Simulation summary

When Nb on C's site in 3C-SiC [F-43m] (charge +3, Nb relaxed off the site, like an interstitial beside a vacancy, no free-carrier scattering) is calculated with PBEsol (partly with r²SCAN force constants) + T-matrix and Boltzmann transport (remark: the same calculation in r2SCAN missed its lab check on dopants that give free carriers; the defect's scattering is probably a little low; may not be converged in the phonon mesh; rough, as it's largely extrapolated to long waves), the κ_L at 300 K with 1 × 10²¹ defects/cm³ is 47.7 W m⁻¹ K⁻¹.